Simulation summary

formula, symmetry, system, method, remark, result
La8PtAu2, "C2/m, #12", "(110) surface, 5.0 Å thick film", r2SCAN meta-GGA, -, mean distance to the nearest neighbour 2.960 Å; distance between the film's outermost nuclei 4.211 Å; shortest distance between two atoms 2.786 Å
RbAgH2Br4, "I222, #23", "(010) surface, 4.0 Å thick film", HSE06 hybrid DFT, -, electron affinity 2.2 eV
CaMg3Al8, P3m1, "Ge substituting for Al (site 4 of 4), 1 in 24", BEEF-vdW, doubtful: it includes the strain energy of another functional's geometry, substitution energy 0.1 eV
ordered V2Ge0.5Si0.5N, "P-6m2, #187", "neutral He_{i} center, 32 atoms/cell", r2SCAN meta-GGA, -, largest shift of a host atom 0.703 Å
LiCN (lithium cyanide), "Pnma, #62", "(010) surface, 9.1 Å thick film", HSE06 hybrid DFT, -, calculated band gap 7.5 eV
half-Heusler HfNiSi, -, -, DFT (PBEsol), doubtful, static dielectric constant 24
ordered Ba0.5Sr0.5O, "P4/mmm, #123", -, r2SCAN meta-GGA, -, volume 19 Å³/atom
InGa5PAs5, "Pm, #6", "Zn_{Ga} center (site 4 of 5), sublattice concentration 1/10", AK13, -, calculated widest gap near the Fermi level 1.295 eV; calculated gap between filled and empty levels 0.000 eV